DFT results

formula  symmetry  functional  remark  alloy formation enthalpy from the P1 parent compounds SbPS and BiPS [meV atom⁻¹]
Bi3 P4 S4 Sb1  P1  HSE06+D3  doubtful: the reference from which the result counts may be unsound  -15.61